Within r²SCAN + SOC, CsAuAl₂Br₈ [R3̄] is found to have a valence-band spin splitting of 0.00 meV, a valence-band spin-splitting coefficient α of 0.00 eV Å, a spin-splitting energy ΔE (CB) of 0.00 meV and a CB spin-splitting coefficient α of 0.00 eV Å.

BiC3N3H6S6 [P-1] was studied in r²SCAN + SOC, where its valence-band spin splitting equals 0.00 meV, its valence-band spin-splitting coefficient α equals 0.00 eV Å, its spin-splitting energy ΔE (CB) equals 0.00 meV and its CB spin-splitting coefficient α equals 0.00 eV Å.

Within r²SCAN + SOC, SrZnAs₂O₇ [P2₁/c] is found to have a valence-band spin splitting of 0.00 meV, a valence-band spin-splitting coefficient α of 0.00 eV Å, a spin-splitting energy ΔE (CB) of 0.00 meV and a CB spin-splitting coefficient α of 0.00 eV Å.

Within r²SCAN + SOC, K₂SrCr₂O₈ [R3̄m] is found to have a valence-band spin splitting of 0.00 meV, a valence-band spin-splitting coefficient α of 0.00 eV Å, a spin-splitting energy ΔE (CB) of 0.00 meV and a CB spin-splitting coefficient α of 0.00 eV Å.

C₁₂H₁₄N₂O₃ [P1̄] was studied in r²SCAN + SOC, where its valence-band spin splitting equals 0.00 meV, its valence-band spin-splitting coefficient α equals 0.00 eV Å, its spin-splitting energy ΔE (CB) equals 0.00 meV and its CB spin-splitting coefficient α equals 0.00 eV Å.

LiSnSbS₄ [Imma] was studied in r²SCAN + SOC, where its valence-band spin splitting equals 0.00 meV, its valence-band spin-splitting coefficient α equals 0.00 eV Å, its spin-splitting energy ΔE (CB) equals 0.00 meV and its CB spin-splitting coefficient α equals 0.00 eV Å.

Ag₂IF·H₂O [P2₁] was studied in r²SCAN + SOC, where its valence-band spin splitting equals 47 meV, its valence-band spin-splitting coefficient α equals 0.28 eV Å, its spin-splitting energy ΔE (CB) equals 0.00 meV and its CB spin-splitting coefficient α equals 0.07 eV Å.

Within r²SCAN + SOC, Cs₃PaCl₈ [I4̄2m] is found to have a valence-band spin splitting of 40 meV, a valence-band spin-splitting coefficient α of 0.14 eV Å and a spin-splitting energy ΔE (CB) of 13 meV.

Within r²SCAN + SOC, Nb3Sb2Te5 [I-43m] is found to have a valence-band spin splitting of 14 meV and a spin-splitting energy ΔE (CB) of 0.00 meV.

Within r²SCAN + SOC, PdAu₂F₆ [P1̄] is found to have a valence-band spin splitting of 0.00 meV, a valence-band spin-splitting coefficient α of 0.00 eV Å, a spin-splitting energy ΔE (CB) of 0.00 meV and a CB spin-splitting coefficient α of 0.00 eV Å.

Within r²SCAN + SOC, MgSb₂Te₄ [C2/m] is found to have a valence-band spin splitting of 0.00 meV, a valence-band spin-splitting coefficient α of 0.00 eV Å, a spin-splitting energy ΔE (CB) of 0.00 meV and a CB spin-splitting coefficient α of 0.00 eV Å.

Within r²SCAN + SOC, InAlSnF₆ [Cm] is found to have a valence-band spin splitting of 6 meV, a spin-splitting energy ΔE (CB) of 14 meV and a CB spin-splitting coefficient α of 0.22 eV Å.

Within r²SCAN + SOC, Ag₂PdF₆ [P3̄1m] is found to have a valence-band spin splitting of 0.00 meV, a valence-band spin-splitting coefficient α of 0.00 eV Å, a spin-splitting energy ΔE (CB) of 0.00 meV and a CB spin-splitting coefficient α of 0.00 eV Å.

LiPbSeI [R3m] was studied in r²SCAN + SOC, where its valence-band spin splitting equals 89 meV, its spin-splitting energy ΔE (CB) equals 220 meV and its CB spin-splitting coefficient α equals 1.7 eV Å.

Sc₂(TeO₃)₃ [Pnma] was studied in r²SCAN + SOC, where its valence-band spin splitting equals 0.00 meV, its valence-band spin-splitting coefficient α equals 0.00 eV Å, its spin-splitting energy ΔE (CB) equals 0.00 meV and its CB spin-splitting coefficient α equals 0.00 eV Å.

Ag3NbCl8 [C222] was studied in r²SCAN + SOC, where its valence-band spin splitting equals 5 meV, its spin-splitting energy ΔE (CB) equals 0.00 meV and its CB spin-splitting coefficient α equals 0.05 eV Å.